Simulation summary

Formula	Symmetry	Theory	Remark	Energy of formation [eV/atom]
V2PdGa	P4/mmm	PBEsol+SOC	doubtful: it includes the strain energy of another functional's geometry	-0.29
Nb$_3$V$_3$Al$_2$	#107	DFT-PBEsol	-	-0.10